{"compound": "LiAg", "space_group": "R-3m", "method": "r2SCAN", "resistivity times mean free path, ρλ (in the basal plane) [10⁻¹⁶ Ω m²]": 8.180, "resistivity times mean free path, ρλ (along c) [10⁻¹⁶ Ω m²]": 11.08}